{"formula": "Li3CaFeN3", "sg": "R-3", "xc": "r2SCAN", "atomic volume [A^3/atom]": 10.8}
{"formula": "BaMg4Zn", "sg": "Pmma", "xc": "r2SCAN", "stiffness matrix element C44 [GPa]": 25.1, "stiffness matrix element C55 [GPa]": 9.3, "stiffness matrix element C66 [GPa]": 35.3}
{"formula": "Rh2Ir3S8 (rhodium iridium sulfide)", "sg": "C2/m, monoclinic", "xc": "r2SCAN", "ε″ (interband, 3 eV)": 15, "ε″ (interband, 5 eV)": 7.0}
{"formula": "Co1 Cr2 S3 Se1", "sg": "Imm2, orthorhombic", "xc": "r2SCAN", "stiffness matrix element C11 [GPa]": 151, "stiffness matrix element C12 [GPa]": 47.4, "stiffness matrix element C13 [GPa]": 63.5, "stiffness matrix element C22 [GPa]": 153, "stiffness matrix element C23 [GPa]": 65.3, "stiffness matrix element C33 [GPa]": 133}
{"formula": "Eu3NbN4", "sg": "Fmm2", "xc": "r2SCAN", "closest Nb–N contact distance [Å]": 1.93, "closest Eu–N contact distance [Å]": 2.44}
{"formula": "SrCu2F8 (strontium copper fluoride)", "sg": "I422, tetragonal", "xc": "r2SCAN", "rate of change of the band gap with pressure [meV/GPa]": -2.3, "computed band gap volume deformation potential [eV]": 0.07, "computed hydrostatic deformation potential of the lowest direct gap (dE/d ln V) [eV]": -0.09, "K [GPa]": 31.4}
{"formula": "Sm3SbO7", "sg": "Cmcm", "xc": "r2SCAN", "B0 [GPa]": 165}
{"formula": "LiCuPuS3 (lithium copper plutonium sulfide)", "sg": "P2_1/m, monoclinic", "xc": "r2SCAN", "magnetic polarization J [T]": 0.41, "spin polarization at the Fermi level [%]": 97}